Calculated properties

When monoclinic MoNbO₅Cl (Pm, No. 6) is calculated with optB86b-vdW, the formation energy is -2.21 eV atom⁻¹.

When RbLaAu2Hg2 (P-3m1) is calculated with r²SCAN, the formation energy is -0.54 eV atom⁻¹.

When YBi2O4Br (P4/mmm) is calculated with rev-vdW-DF2, the formation energy is -2.13 eV atom⁻¹.

When monoclinic MgTeO₄ (P2₁/c, No. 14) is calculated with r²SCAN, the formation energy is -1.77 eV atom⁻¹.

We ran r²SCAN on tetragonal PtBaRa₇ (I4mm, No. 107) and found that its formation energy is -0.21 eV atom⁻¹.

We ran r2SCAN+rVV10 on trigonal Bi₅Hg₂Li₃Na₂ (P3m1, No. 156) and found that its formation energy is -0.27 eV atom⁻¹.

When LaRhBi (F-43m) is calculated with GGA-PBE, the formation energy is -0.72 eV atom⁻¹.

We ran r2SCAN+D4 on AgCuWSe4 (I222) and found that its formation energy is -0.32 eV atom⁻¹.

When monoclinic barium disulfide (BaS₂) (C2/c, No. 15) is calculated with r²SCAN, the formation energy is -1.67 eV atom⁻¹.

When Sr2Mg14Ga3 (R-3m) is calculated with GGA-PBEsol, the formation energy is -0.14 eV atom⁻¹.

When orthorhombic InPdCa (Pnma, No. 62) is calculated with r²SCAN, the formation energy is -0.77 eV atom⁻¹.

When Li3SrPb2 (P6/mmm) is calculated with GGA-PBEsol, the formation energy is -0.34 eV atom⁻¹.